Computed values

rev-vdW-DF2 gives inward diffusive transport of F at the mixed Si–Ti termination of TiSi(210) (axes b < c < a, the most weakly bound atom of an adsorbed layer of 5.1 F atoms/nm² (5 per cell), with the others left on the surface, from its most stable site up to 2.15 Å deep to that 2.15 to 4.3 Å deep) (remark: not checked against measurements) an Ea (overall, without ZPE) of 1.52 eV, a ZPE correction to the activation energy of -0.02 eV and an attempt frequency at 300 °C of 6.8e+12 s⁻¹.
HSE06 + one-dimensional multiphonon theory predicts that the C(i)–Sc(Si) pair in 4H-SiC (P63mc) (Si_k site, net magnetic moment 0 μB when the charge is +3 and 1 μB when it is +2) (remark: the same atoms are lower as another defect; one charge is never the lowest (negative U); an unsure charge correction; the repulsion is overstated; such values missed their lab check badly, and real capture can be far faster) has a direct multiphonon-emission cross section for valence-band hole capture at 300 K, q = +2 of 1.1e-20 cm², a direct multiphonon-emission cross section for valence-band hole capture at 150 K, q = +2 of 4.3e-22 cm², a direct multiphonon-emission cross section for valence-band hole capture at 450 K, q = +2 of 4.7e-20 cm², a nonradiative hole capture coefficient at 300 K, direct multiphonon emission, for a centre initially in charge state +2 of 1e-13 cm³/s and a thermal activation energy of σp near 300 K, hole capture by the defect in charge state +2 of 0.10 eV.
optB88-vdW//rev-vdW-DF2 gives the reaction TaH2(NH2)Cp2* → TaH2Cp2* + NH2* on N-terminated ε-TaN(10-11) (remark: the same calculation in rev-vdW-DF2 missed its lab check; the barrier may be too low, as DFT didn't follow the whole path) an ETS − EIS, with the adsorbed reactant as initial state of 1.08 eV.
harmonic transition-state theory on r²SCAN+rVV10//rev-vdW-DF2 predicts that the reaction RuF5* → RuF4* + F* on Ru(0001) precovered with 4.9 C2H5 per nm² (1.02 nm² cell) (remark: the same calculation in rev-vdW-DF2 missed its lab check on clean surfaces' barriers; the layer rearranges into a higher form than its reference, and a lower one may exist; the layer has a lower arrangement that the search missed; the search may have missed a lower arrangement of the layer; may be too fast, as any rise to the separated fragments isn't counted; further bonds break past the saddle) has a log10 of the forward rate constant in s⁻¹ at 200 °C of 8.8, a log10 of the forward rate constant in s⁻¹ at 300 °C of 9.6 and a log10 of the forward rate constant in s⁻¹ at 400 °C of 10.2.
LAK on r²SCAN geometries gives an H atom (neighbours In at 1.85 Å (which has 5 O); nearest O at 2.69 and 2.76 Å) at interstitial H (charge -1; as H on metal; nearest metals In at 1.9 Å, In at 2.8 Å, In at 2.8 Å, In at 3.1 Å and In at 3.5 Å) in amorphous In2O3 (remark: such values missed their lab check, which had only other elements; a learned potential made the glass; usually not the lowest form at this charge) a ²H QCC (C_Q) of 0.043 MHz and an EFG asymmetry parameter η of 0.16.
DFT (PBEsol) predicts that diffusion of the interstitial H along the coincidence interface of C54 TiSi2(001) with Ta-terminated WC-type TaN(0001) (7:19 surface cell match, 4.2° rotation, TaN strained by -1.2% and -1.8%, a < b < c setting) (remark: the same calculation in r2SCAN missed its lab check; an idealized interface; not relaxed in its magnetic state) has an Em along [110] of 0.75 eV, an in-plane diffusion barrier normal to [110] of 0.75 eV, an excess migration barrier over bulk for the easiest direction of 0.31 eV and a migration barrier in the easiest direction minus the bulk's, plus the segregation energy of -0.35 eV.
ωB97M-V/SMD//B3LYP-D4 predicts that the aqueous cleavage of the Si-Si bond of SiH3-SiH3 (a cluster model of silicon) by F⁻ (explicit solvation by 2 further H2O, 1 mol dm⁻³ etchant, by an associative mechanism) (remark: this method missed its lab check) has a relative Gibbs energy of the pre-reactive complex (25 °C, separated reactants as zero) of 28.2 kJ mol⁻¹, a first transition-state free energy referenced to the reactants at infinite separation (silicon–fluorine bond formation, 25 °C) of 42.2 kJ mol⁻¹, a free-energy difference at 25 °C (first intermediate, an adduct, minus separated reactants) of 37.4 kJ mol⁻¹, a relative Gibbs energy ΔG of INT2 (bond cleaved, incoming group bound to the central atom, 25 °C, separated reactants as zero) of 70.9 kJ mol⁻¹, a relative free energy ΔG of the bond-cleaved intermediate Int3 bearing a new group on the centre at 25 °C (separated reactants taken as zero) of 64.5 kJ mol⁻¹ and a ΔG(TS4) vs. separated reactants (H transfer, 25 °C) of 64.5 kJ mol⁻¹.
DFT (PBEsol) gives the band of the C-H stretch of CH bonded to two C and O (2 modes per cell) at the reacting site after the step O-SiMe3* + [AlMe2(OiPr)]2 → O-Al2Me3(OiPr)2* + SiMe4 (earlier: SiMe3(NMe2) binds at O-H and loses NMe2 as HNMe2) on hydroxylated α-cristobalite SiO2(101) (single silanols, 4.9 OH/nm²) (cell area 1.6 nm²) (remark: not checked against measurements; the product may have lower forms) an infrared band strength per cell for out-of-plane polarisation of 7.3 km/mol.